We ran r2SCAN on Y3NiC4 [Immm] and found that its density is 5.66 g/cc, its decomposition energy ΔEd (compound minus competing phases) is 139 meV/atom, its energy of cohesion is 6.26 eV atom⁻¹ and its D(EF) is 0.40 per eV per atom.

When LaPbSn2 [P4/mmm] is calculated with r2SCAN, the density is 8.47 g/cc, the decomposition energy ΔEd (compound minus competing phases) is 9 meV/atom, the energy of cohesion is 3.87 eV atom⁻¹ and the D(EF) is 0.69 per eV per atom.

When La3Ge3Cl2 [C2/m, no. 12] is calculated with r²SCAN+rVV10, the density is 5.66 g/cc, the decomposition energy ΔEd (compound minus competing phases) is -47 meV/atom, the energy of cohesion is 5.06 eV atom⁻¹ and the D(EF) is 0.27 per eV per atom.

When Tl3AsSe3 [R3m] is calculated with r²SCAN+rVV10, the density is 7.63 g/cc, the decomposition energy ΔEd (compound minus competing phases) is -24 meV/atom and the energy of cohesion is 2.97 eV atom⁻¹. When it is measured, the density is 7.83 g/cm³.

When LaRh3Ga2 [P6/mmm] is calculated with PBE, the density is 9.09 g/cc, the decomposition energy ΔEd (compound minus competing phases) is -99 meV/atom, the energy of cohesion is 5.24 eV atom⁻¹ and the D(EF) is 0.58 per eV per atom.

When LaLiTe2 [R-3m, no. 166] is calculated with r²SCAN+rVV10, the density is 5.29 g/cc, the decomposition energy ΔEd (compound minus competing phases) is 30 meV/atom and the energy of cohesion is 4.29 eV atom⁻¹.

We ran optB86b-vdW on In2TiO5 [C2] and found that its density is 5.61 g/cc. Experiment gives In2TiO5 (Pnma) a density of 6280 kg/m³.

When ScCuCs2Br6 [Fm-3m, no. 225] is calculated with r2SCAN, the density is 4.57 g/cc, the decomposition energy ΔEd (compound minus competing phases) is 44 meV/atom and the energy of cohesion is 3.42 eV atom⁻¹.